crystal, space group, functional, remark, formation energy [eV/atom]
SiZrN₂, P4/mmm, GGA-PBEsol, -, -0.69
RuCoNi2, F-43m, LDA, doubtful: it includes the strain energy of another functional's geometry, 0.34
Ni₅Co₃Al₈, Pmmm, GGA-PBE, doubtful: it includes the strain energy of another functional's geometry, -0.58
AsSbSeTe₂, R3m, PBE+D3(BJ), -, -0.12
TiTaNbO₆, C2/m, r²SCAN, doubtful: it includes the strain energy of another functional's geometry, -2.99
KLaTi₂O₆, Amm2, SevenNet-l3i5+D3(BJ) (machine-learned potential), -, -3.14
PbZnAsI, Pmm2, GGA-PBE, doubtful: it includes the strain energy of another functional's geometry, -0.18
Pb₂ZrSnO₆, P4/mmm, GGA-PBE, -, -1.92
HfZrTiS6, R3, PBE+D3(BJ), -, -1.57
PbSiC₂, P3m1, GGA-PBE, -, 0.84
LaBiTe₃, Cmcm, MACE-MPA-0 (machine-learned potential), -, -0.80
In₅AlSb₆, P3m1, SCAN, doubtful: it includes the strain energy of another functional's geometry, -0.17